compound, symmetry, case, functional, remark, result
Mo4SeTe7, P3m1, +1.5% biaxial strain in the (0001) plane, rev-vdW-DF2, -, "mean in-plane stress, positive in tension 2.232 GPa"
CsCl-type iron monoaluminide, -, -, DFT (PBEsol), -, net magnetic moment 0.36 μB/atom
α-KHF2, I4/mcm, -0.75% uniaxial strain along [100], DFT (PBE), -, "energy relative to the unstrained cell 0.167 meV/atom; uniaxial stress, positive in tension -0.263 GPa"
zirconium mononitride, "P63/mmc, hexagonal", -, DFT-LDA, -, density of states within about 0.2 eV of the Fermi level 0.275 states/eV per atom; mean Fermi velocity 4.607 10⁵ m/s
Pb3SnRu2O9, "P4/mmm, tetragonal", -, SevenNet-0 (machine-learned potential), -, volume 13.3 Å³/atom
aluminium telluride, "R3, rhombohedral", -, DFT (PBEsol), doubtful, mean electronic relative permittivity 8.909; long-wavelength refractive index (mean over directions) 2.985
Ga8P7Sb, Cm, +4.5% uniaxial strain along [010], GLLB-SC, -, calculated smallest direct gap 0.722 eV
delafossite CuRhO2, R-3m, -, DFT (PBE), -, calculated smallest direct gap 0.943 eV
In2O2Te, "I4/mmm, tetragonal", -, PW91, doubtful: it includes the strain energy of another functional's geometry, formation energy -0.87 eV/atom
tungsten(VI) dichloride dioxide, "Pmc21, orthorhombic", -, DFT-LDA, doubtful, hole mass (harmonic mean over directions) 1.792 m_e
InGa3N3As, P3m1, +1.2% uniaxial strain along [0001], DFT (PBEsol), -, lattice constant a 3.427 Å; lattice constant c 11.76 Å; density 6.120 g/cm³; mean distance to the nearest neighbour 2.040 Å; shortest distance from As to its first shell of neighbours 2.345 Å; longest distance from As to its first shell of neighbours 2.524 Å
MgZn3O4, C2/m, -, DFT-LDA, -, lowest optical phonon at the zone centre (negative if imaginary) 135.7 cm⁻¹